Calculated properties

Calculations on Pb₄HgSTe₄ [I4mm, No. 107] with TM yield a density of states N(E) averaged over approximately EF ± 0.2 eV of 0.361 states/eV per atom.
Calculations on SrCuMnGe₂ [I4̄m2, No. 119] with DFT-PBEsol yield a density of states N(E) averaged over approximately EF ± 0.2 eV of 0.521 states/eV per atom, a spin polarisation near the Fermi level of -3.96 %, a max. atomic spin moment ms of 3.189 Bohr magnetons, a MAE per atom (> 0 for easy axis) of -0.007 meV per atom, an E_MCA/V (easy axis positive) of -0.064 MJ/m³ and an orbital magnetic moment μL of the most magnetic species of 0.013 Bohr magnetons.
With r2SCAN+SOC, we obtain for Y₄Hf₃ [I4/mmm, No. 139] (biaxial ε∥ = +3%, (001) plane) (remark: doubtful: the average over energy may be far from the value at the Fermi level itself, and can even change the other way) a density of states N(E) averaged over approximately EF ± 0.2 eV of 1.553 states/eV per atom.
Calculations on TaAu3 [Pmmn] with hybrid DFT (HSE06) yield a density of states N(E) averaged over approximately EF ± 0.2 eV of 0.227 states/eV per atom.
With vdW-DF2, we obtain for LaPdCuLi [R3m, No. 160] (applied [112̄0]–[11̄00] shear of +1.2%) a density of states N(E) averaged over approximately EF ± 0.2 eV of 0.495 states/eV per atom and an average Fermi velocity of 4.294 10⁵ m/s.
With DFT-PBEsol, we obtain for InMnVBr₆ [P312, No. 149] a density of states N(E) averaged over approximately EF ± 0.2 eV of 0.627 states/eV per atom, a spin polarisation near the Fermi level of 99.95 % and a max. atomic spin moment ms of 4.181 Bohr magnetons.
With DFT-PBEsol, we obtain for Ta₂Nb₃Pt [Cmmm, No. 65] a density of states N(E) averaged over approximately EF ± 0.2 eV of 0.818 states/eV per atom, a Hill shear modulus of 73.77 GPa, a Young's modulus E in the Hill approximation of 198.6 GPa, a polycrystalline Poisson's ratio ν (Hill average) of 0.346, a polycrystalline longitudinal sound velocity of 4.804 km s⁻¹ and a polycrystalline transverse sound velocity of 2.332 km s⁻¹.
Calculations on In₃BN₂P₂ [P3m1, No. 156] (biaxial ε∥ = -2.4%, (0001) plane) with DFT (r2SCAN) yield a density of states N(E) averaged over approximately EF ± 0.2 eV of 0.100 states/eV per atom, an energy difference ΔE with respect to the unstrained lattice of 13.13 meV per atom and an average in-plane normal stress (+ tensile, − compressive) of -5.080 GPa.
Calculations on Ni₅TlP [P4/mmm, No. 123] with hybrid DFT (HSE06) yield a density of states N(E) averaged over approximately EF ± 0.2 eV of 0.134 states/eV per atom.
Calculations on Ti₄W₅ [I4/mmm, No. 139] with r2SCAN+SOC yield a density of states N(E) averaged over approximately EF ± 0.2 eV of 1.155 states/eV per atom.
With DFT-PBEsol, we obtain for V₃AlN [Cmcm, No. 63] a density of states N(E) averaged over approximately EF ± 0.2 eV of 0.847 states/eV per atom.
With WC, we obtain for NiAgCu2In2 [P3m1] a density of states N(E) averaged over approximately EF ± 0.2 eV of 0.305 states/eV per atom.